First-principles data

rutile titanium(IV) oxide (P42/mnm, tetragonal), fluorine–magnesium defect pair (FO–MgTi), charge -1, atom: Mg with 1 F at 2.01 Å and 5 O at 2.02 to 2.04 Å, part of the defect | r2SCAN meta-GGA | net Bader charge on Mg in the ground state: 1.69 e
HfZrO4 (Pc), F on O's site next to Si on Hf's site, polar orthorhombic phase, Hf and Zr in alternate (001) planes, charge +1, at a 3-fold site of O, C1 symmetry, atom: the defect's F, with 1 Hf and 1 Zr as neighbours | r2SCAN meta-GGA | largest principal self-force constant with all other atoms frozen: 14.4 eV/Å² | on-site IFC (intermediate axis, other atoms fixed): 6.48 eV/Å² | on-site force constant along the softest direction (all other atoms fixed): 3.38 eV/Å²
perovskite CaTiO3 with 6 Ca replaced by Pb in a supercell of 8 formula units, one quasi-random cell, stress-free, space group Pmm2, pseudocubic axes a ≤ b ≤ c, single domain at 0 K and fixed strain | r²SCAN+rVV10 with PBEsol's Born charges and ε∞ (remark: this method missed its lab check; functionals give different forms of the perovskite cell; the cell is polar, so this may be a frozen ferroelectric's response; r2SCAN+rVV10 overestimates undoped CaTiO3's permittivity) | orientationally averaged static dielectric constant: 45.7 | total (electronic + ionic) dielectric constant along a: 58.0 | static dielectric tensor component εbb: 58.7 | static permittivity εc: 20.4
amorphous oxide with a metal composition of In:Ga:Zn = 10:1:1, In atom (bonded to 5 O and 1 H; to 5 O without the defect; 2.07 Å from the defect) at an O vacancy with one H 2.5 Å away (charge -1; as H on metal; the missing O was bonded to 2 In and 1 Ga; the metals nearest to the vacant site are In at 1.4 Å, Ga at 1.6 Å, In at 2.2 Å, In at 3.2 Å and In at 3.5 Å) | r2SCAN meta-GGA (remark: such values missed their lab check, which had only other elements; a learned potential made the glass; metals trap two of the electrons, and in HSE06 such forms are almost never as stable as charge +1) | ¹¹⁵In nuclear quadrupole coupling constant (C_Q): -201 MHz | asymmetry parameter η of the electric field gradient tensor: 0.67
GaAlAs2:Si (P-4m2, [Si] = 6.8×10²⁰ cm⁻³, 6.25% of Ga sites), ordered alloy, periodic array of neutral dopants, at the undoped r2SCAN lattice, no spin-orbit coupling | TASK on r²SCAN geometries (remark: not checked against measurements) | host-core-aligned shift of the valence band maximum (VBM) with doping: -0.055 eV | Bloch character retained by the valence band edge: 99 % | percentage contribution of silicon to the valence band maximum (VBM): 0.3 % | EC(doped) − EC(undoped) with the host cores aligned: -0.125 eV | fraction of spectral weight preserved at the conduction band edge: 95 % | CBM weight on Si: 5.4 %
interstitial Cu near the interface of SiO2 on Si(001) (model 2), 2.7 Å into the Si from interface 1, bonded to 1 O + 6 Si at charge +1, bonded to 1 O + 1 Si at charge -1, Fermi level at the VBM of Si, against fcc Cu | r2SCAN meta-GGA (remark: one site in one model; includes a wider rearrangement of the stack; its depth differs with its charge; not checked against measurements) | ΔHf (q = -1): 2.45 eV
non-crystalline In-Zn oxide of metal composition In:Zn = 5:1, Zn atom (bonded to 5 O; 3.71 Å from the defect) at an O vacancy holding two H (charge 0; as two H on metals; the missing O was bonded to 3 In; nearest metals In at 2.0 Å, In at 2.1 Å, In at 2.2 Å, In at 3.3 Å and Zn at 3.3 Å) | r2SCAN meta-GGA (remark: not checked against measurements; a learned potential made the glass; with the core hole its sign may differ) | Zn 1s XPS binding energy shift (initial-state approximation) referenced to the mean of all Zn sites in the defect-free film: -0.26 eV | ΔEB(Zn 1s, initial state) with respect to the same site in the defect-free cell: -0.07 eV
polar orthorhombic (Pca21) HfO2 with Sc on 6.25% of the cation sites and compensating vacancies on 1.56% of the O sites, (111) film at -2% biaxial strain, one quasi-random Hf30Sc2O63 cell, lowest unconstrained path found for polarization reversal in 32 formula units | HSE06 on r²SCAN+rVV10 geometries (remark: not checked against measurements) | polarisation switching barrier: 32.8 meV per formula unit
gaseous Ge(SMe)4, name: tetrakis(methanethiolato)germane | binary-encounter-Bethe (BEB) theory on Hartree-Fock orbitals with an ωB97M-V threshold (remark: not checked against measurements) | total electron impact ionisation cross-section at 10 eV: 0.869 Å² | total electron impact ionisation cross-section at 12 eV: 2.83 Å² | total electron impact ionisation cross-section at 15 eV: 6.56 Å²
amorphous Ga-Zn oxide (Ga:Zn = 1:5), Zn atom (bonded to 5 O; 3.17 Å from the defect) at an O vacancy with one H 2.4 Å away (charge -1; as H on metal; the missing O was bonded to 4 Zn; the metals nearest to the vacant site are Zn at 1.6 Å, Zn at 1.6 Å, Zn at 1.8 Å, Zn at 2.3 Å and Zn at 3.2 Å) | r2SCAN meta-GGA (remark: such values missed their lab check; a learned potential made the glass; the structure isn't a minimum in HSE06; it may ionize in a larger cell; metals trap two of the electrons, and in HSE06 such forms are almost never as stable as charge +1) | ⁶⁷Zn quadrupolar coupling constant C_Q: -9.2 MHz | asymmetry parameter η of the electric field gradient tensor: 0.65
non-crystalline Ga-Zn oxide of metal composition Ga:Zn = 5:1, O atom (bonded to 2 Ga and 1 Zn; 2.67 Å from the defect) at an O vacancy with one H 4.0 Å away (charge +1; as H on metal; the missing O was bonded to 3 Ga; the metals nearest to the vacant site are Ga at 1.7 Å, Ga at 2.1 Å, Ga at 2.4 Å, Ga at 3.0 Å and Ga at 3.4 Å) | HSE06 on r²SCAN geometries (remark: such values missed their lab check; a learned potential made the glass; includes a lasting rearrangement of the glass) | ¹⁷O C_Q: -5.69 MHz
zincblende zinc monosulfide, sodium–sodium defect pair (NaZn–NaZn), in its lowest form at each charge | HSE06 hybrid DFT (remark: the pair may not be bound; not checked against measurements) | formation energy change ΔE_form at the VBM for defect charge -2 and a -1.5% hydrostatic change in cell volume: 173 meV | formation energy change ΔE_form at the VBM for defect charge -2 and a +1.5% hydrostatic change in cell volume: -175 meV | strain-induced change in formation energy of the defect in charge state -2 with the Fermi level at the valence band maximum, most favourable orientation, (001) biaxial strain of -2%: 16 meV | strain-induced change in formation energy of the defect in charge state -2 with the Fermi level at the valence band maximum, most favourable orientation, (001) biaxial strain of +2%: -420 meV | E_form(ε = -1%) − E_form(ε = 0), uniaxial σ ∥ [110], q = -2, EF = EV, lowest-energy orientation: -59 meV | E_form(ε = +1%) − E_form(ε = 0), uniaxial σ ∥ [110], q = -2, EF = EV, lowest-energy orientation: -108 meV